Calculated properties

With DD-PBE0 on HSE06 geometries, we obtain for the Cr interstitial paired with Ge at a substitutional site in Si (charge +1, spin 5/2, about C2v symmetry, nucleus: Si with 4 Si at 2.33 to 2.35 Å, 4.82 Å from the atom with the most spin, mean of 2 alike) a site spin magnetisation (Voronoi-cell integration) of 0.016 electrons.

With r²SCAN on HSE06 geometries, we obtain for the H interstitial paired with B at the Si position in 4H-SiC (P6₃mc) (4H polytype, charge -1, spin 1/2, on the hexagonal site of Si, about C3v symmetry, nucleus: C with 4 Si at 1.88 to 1.91 Å, 4.33 Å from the atom with the most spin, mean of 3 alike) a site spin magnetisation (Voronoi-cell integration) of 0.017 electrons.

Calculations on an O interstitial in baddeleyite-type HfO₂ (charge -1, spin 1/2, about C1 symmetry, nucleus: Hf with 8 O at 2.05 to 2.32 Å, 2.18 Å from the atom with the most spin) with r²SCAN on HSE06 geometries (remark: this charge is never the stable one) yield a site spin magnetisation (Voronoi-cell integration) of -0.012 electrons.

Calculations on Zr on Si's site next to a vacancy of O in alpha-quartz SiO2 (P3221) (charge -1, spin 1/2, about C1 symmetry, nucleus: Si with 4 O at 1.58 to 1.63 Å, 3.27 Å from the atom with the most spin) with HSE06 yield a site spin magnetisation (Voronoi-cell integration) of 0.007 electrons, an integrated s spin density inside the atomic PAW sphere of 0.002 electrons, a PAW-sphere p spin population of the atom of 0.002 electrons and an atomic d spin population ρd (PAW sphere) of 0.001 electrons.